Simulation summary

Crystal, Case, Theory, Remark, Result
hydroxylated (001) face of monoclinic-phase HfO2 bearing 7.6 bridging OH groups per square nanometer, "surface O atom (bonded to 2 Hf; accepting an H bond from N; 0.8 Å below the adsorbate-free surface's top heavy atom) beside reacted HfCp(NMe2)3 (turned into C11H24HfN3 (with H from the slab, on Hf and O)), coverage 0.95 per nm²", r2SCAN on r2SCAN+rVV10 geometries, other products may be lower, net Bader charge of the oxygen atom in the ground state -1.28 e; atoms-in-molecules (AIM) charge on O with the core vacancy present and its charge counted -0.77 e
α-quartz SiO2(10-10) with 7.6 vicinal silanols per nm², "O atom (bonded to O and Si of the surface) of adsorbed atomic O, coverage 0.76 per nm²", r2SCAN on r2SCAN+rVV10 geometries, "at best metastable, as a reacted form is lower; a bond of the surface opens; less sure, as electrons probably drifted into a level that the hole pulls down", atoms-in-molecules (AIM) charge on O with the core vacancy present and its charge counted -0.47 e; adsorbate Bader electron gain in the core-hole state (overstates charge transfer) 0.64
monoclinic ZrO2, "Ta substitutional on Zr neighboring a Cl substitutional on O (Ta_Zr–Cl_O), charge -2, on the O site with 3 Zr at 2.05 to 2.16 Å", DFT-r2SCAN, -, "Bader charge on a single O atom at 3.4 Å from the defect centre -1.33 e; Bader charge of one Zr atom 3.6 Å from the defect center (lower value of the 2 types at that distance) 2.20 e; Bader charge of one Zr atom 3.6 Å from the defect center (higher value of the 2 types at that distance) 2.59 e; O Bader charge (mean of 2 atoms, 3.7 Å from defect centre) -1.31 e; Bader charge on a single O atom at 3.8 Å from the defect centre -1.37 e; Bader charge on a single Zr atom at 4.0 Å from the defect centre 2.53 e"